{"formula": "an isolated pair of neutral Sc and Rb atoms", "case": "lowest electronic state found, relative to the separate atoms", "xc": "scalar-relativistic ωB97M-V", "remark": "not checked against measurements", "interatomic potential at 2 Å [eV]": 4.202, "interatomic potential at 2.2 Å [eV]": 2.234, "interatomic potential at 2.4 Å [eV]": 1.250, "interatomic potential at 2.6 Å [eV]": 0.722, "interatomic potential at 2.8 Å [eV]": 0.419, "interatomic potential at 3 Å [eV]": 0.251}
{"formula": "two-atom system of uncharged In and Pb in free space", "case": "ΔE = E_pair − ΣE_atom, lowest electronic state identified", "xc": "scalar-relativistic MP2", "remark": "not checked against measurements; lacks spin-orbit coupling, which matters here", "interatomic potential at 1.2 Å [eV]": 145.5, "interatomic potential at 1.3 Å [eV]": 93.73, "interatomic potential at 1.4 Å [eV]": 60.48, "interatomic potential at 1.5 Å [eV]": 39.07, "interatomic potential at 1.6 Å [eV]": 25.16, "interatomic potential at 1.8 Å [eV]": 10.10}
{"formula": "two-atom system of uncharged Sc and Hf in free space", "case": "ΔE = E_pair − ΣE_atom, lowest electronic state identified", "xc": "scalar-relativistic r2SCAN", "remark": "not checked against measurements; lacks spin-orbit coupling, which matters here", "interatomic potential at 1 Å [eV]": 133.8, "interatomic potential at 1.1 Å [eV]": 84.29, "interatomic potential at 1.2 Å [eV]": 53.81, "interatomic potential at 1.3 Å [eV]": 34.39, "interatomic potential at 1.4 Å [eV]": 21.51, "interatomic potential at 1.5 Å [eV]": 13.08}
{"formula": "two-atom system of uncharged H and Ga in free space", "case": "ΔE = E_pair − ΣE_atom, lowest electronic state identified", "xc": "scalar-relativistic Hartree-Fock", "remark": "not checked against measurements", "interatomic potential at 0.25 Å [eV]": 413.7, "interatomic potential at 0.3 Å [eV]": 266.7, "interatomic potential at 0.35 Å [eV]": 179.5, "interatomic potential at 0.4 Å [eV]": 125.9, "interatomic potential at 0.45 Å [eV]": 91.41, "interatomic potential at 0.5 Å [eV]": 68.36}